hexagonal MoPtS₄ in P6̄m2, +0.8% uniaxial strain along [11-20] by PBE => DOS within ~0.2 eV of E_F 0.532 states/eV per atom